Computed values

Calculations on a Ga atom (bonded to 4 O at 1.82 to 1.86 Å) in amorphous InGaZnO₄ quenched at 3 K/ps (defect-free, melt-quenched sample 5) with HSE06 on r2SCAN geometries (remark: such values missed their lab check; a learned potential made the glass) yield a nuclear quadrupole coupling constant C_Q of ⁷¹Ga of 5.9 MHz.